Within HSE, ULa2N2 in P-3m1, #164 is found to have a formation energy of -1.2 eV/atom.
Within r²SCAN, Re3CeC2 in P6/mmm, #191 is found to have a formation energy of 0.1 eV/atom.
Lu4La2O9 in C2/m, #12 was studied in GGA-PBE, where its formation energy equals -3.4 eV/atom.
CuNa5O2S in P4/mmm, #123 was studied in r²SCAN, where its formation energy equals -1.3 eV/atom.